Calculated properties

r2SCAN meta-GGA gives a Co atom occupying a Ni lattice site (Co_Ni) in B20 NiSi [P213, cubic] (on 1 of 16 sublattice sites) a unit-cell parameter a of 4.457 Å, an average nearest-neighbor distance at the 7-coordinate dopant site of 2.360 Å and a relative variation of the volume per atom of -0.549 %.